First-principles data

LDA predicts that HfVCrGa4 in P4/nmm (compare: elements) has a DFT-LDA bandgap Eg of 0.00 eV.
LDA gives Al2CaO4 in P21/m, #11 (compare: structure) a DFT-LDA bandgap Eg of 4.81 eV.
LDA gives GaHf11N12 in P-6m2 (compare: mixture) a DFT-LDA bandgap Eg of 0.00 eV.